We ran PET-MAD-S 1.6 (machine-learned potential) on ordered Mg0.2Zn0.8Se (#119) (-3% (001) biaxial strain) and found that its mean atomic volume is 22.8 Å^3/atom.
When In2AsBi (I-42d) is calculated with rev-vdW-DF2, the mean atomic volume is 33.8 Å^3/atom.
We ran r2SCAN on Ni3Si (trinickel silicide) (#221) (under uniaxial strain of +1% in the [110] direction) (remark: without LO-TO splitting) and found that its highest phonon wavenumber at q = 0 (without LO–TO splitting) is 337 cm^-1.
We ran PBEsol on NaRhS2 (R-3m) and found that its Θ_D (elastic) is 361.8 K.
When ordered Hf0.5Ti0.5Cu2Al (#187) is calculated with BLYP (remark: doubtful: it includes the strain energy of another functional's geometry), the formation energy per atom is -0.29 eV per atom.
When NSe (C2/c) (at 1 GPa) is calculated with HSE06+D3(BJ) (remark: without LO-TO splitting), the highest phonon wavenumber at q = 0 (without LO–TO splitting) is 852 cm^-1.
When ordered Cs1.5Na0.5Mo0.5W0.5O4 (#156) (+1% equibiaxial strain in (0001), other strain components zero) is calculated with PBEsol, the lowest zone-center optical phonon frequency (negative if imaginary) is 22.65 cm^-1, the mean high-frequency relative permittivity is 2.861, the isotropically averaged refractive index n(λ → ∞) is 1.692 and the linear birefringence (e-ray index minus o-ray index) is 0.040.
When Y3ScS4 (#221) is calculated with revTPSS, the mean atomic volume is 20.2 Å^3/atom.
We ran r2SCAN on CaAl2SnO6 (#146) and found that its average electron effective mass is 0.41 m_e.
When HfV2Rh9 (#164) is calculated with PBEsol, the lowest zone-center optical phonon frequency (negative if imaginary) is 95.00 cm^-1.
When TaTiSi (#189) (in the unit cell of ZrTiSi) is calculated with rev-vdW-DF2, the computed E_g is 0.00 eV.
We ran HSE06 on Zr4GeC2P (#187) and found that its computed E_g is 0.00 eV.